First-principles data

| crystal | symmetry | functional | interband ε2 (3 eV) | interband ε2 (5 eV) |
|---|---|---|---|---|
| SnAgSc2 | Fm-3m | r2SCAN | 12 | 7.9 |
| LaY2In9 | P4/mmm | r2SCAN | 8.6 | 7.3 |